## Al$_{2}$CaGa$_{2}$LiZn$_{4}$ (space group No. 21)
r2SCAN+D3(BJ) results
remark: doubtful: the cell and its end members may not have kept one structure
formation energy referenced to the I$\bar{4}$m2 phases of CaZn$_{2}$GaAl and LiZn$_{2}$GaAl: 5.063 meV/atom